Calculated properties

Task: estimate the r²SCAN+U result for Cu2O7Y4 (C2/m, #12).
Answer: formation energy per atom -3.1 eV per atom

Q: What does hybrid DFT (HSE06) give for O6TeZn3 (R-3, #148)?
A: The formation energy per atom is -1.3 eV per atom.

Q: What does DFT (r2SCAN) give for GeSiTi (C2/c, #15)?
A: The formation energy per atom is -0.4 eV per atom.

Task: estimate the DFT (r2SCAN) result for Ge2Li2MgO24Sc4Si6 (P-1, #2).
Answer: formation energy per atom -3.0 eV per atom

Q: What does DFT (r2SCAN) give for AgLaO6TeZn (P21, #4)?
A: The formation energy per atom is -1.8 eV per atom.

Task: estimate the r²SCAN+rVV10 result for As2Cd2Mg (I41/acd, #142).
Answer: formation energy per atom -0.3 eV per atom

Task: estimate the r²SCAN+rVV10 result for AsLiTe2 (C2/m, #12).
Answer: formation energy per atom -0.4 eV per atom

Q: What does DFT (r2SCAN) give for PReRu (Pnma, #62)?
A: The formation energy per atom is -0.3 eV per atom.